According to r2SCAN, molybdenum replacing boron in c-boron monophosphide (neutral, 1 unpaired electron) (remark: rough, as its electronic state depends on the k-points) has a Mo displacement from the ideal lattice site of 0.01 Å.